YBi3O4S2 [Pm, monoclinic]
functional: HSE06
calculated smallest valence-to-conduction band separation at the same k-point: 2.43 eV

RhReAs2Te2 [P21]
functional: HSE06
calculated smallest valence-to-conduction band separation at the same k-point: 1.08 eV
calculated band-gap energy (incl. SOC): 0.69 eV